Task: estimate the r2SCAN+rVV10 with HSE06 band edges result for Ag(111) on ZrO2(001) (baddeleyite structure).
Answer: electron barrier height 1.13 eV